Calculated properties

r²SCAN+rVV10 predicts that Sn2SBrCl [No. 13] has an effective mass of electrons of 0.35 m_e.
r2SCAN gives Na2Mg(CO3)2 [No. 148] an effective mass of electrons of 1.30 m_e.
r2SCAN gives CaSnF6 [Fm-3m] an effective mass of electrons of 0.76 m_e.
r²SCAN+rVV10 predicts that C6H15CdN9O3 [No. 9] has an effective mass of electrons of 12.00 m_e.
r²SCAN+rVV10 predicts that K2FeVS4 [No. 70] has an effective mass of electrons of 1.90 m_e.
As measured, Bi2Se3 (trigonal, R-3m) has an electron mass of 0.15 m_e (density-of-states). r²SCAN+rVV10 predicts that dibismuth triselenide [No. 11] has an effective mass of electrons of 0.20 m_e.
r²SCAN+rVV10 predicts that C5H11IN2OS [No. 2] has an effective mass of electrons of 5.60 m_e.
r²SCAN+U gives Sr12Ti8O27 [No. 2] an effective mass of electrons of 2.00 m_e.
r2SCAN gives Na4Nd3TmS8 [No. 166] an effective mass of electrons of 0.63 m_e.
r²SCAN+rVV10 predicts that C2H5KN3O3PS2 [No. 2] has an effective mass of electrons of 6.40 m_e.
r2SCAN predicts that KAlP4O12 [C2/m] has an effective mass of electrons of 0.56 m_e.
r²SCAN+rVV10 predicts that KTlTeSe4 [Cm] has an effective mass of electrons of 0.31 m_e.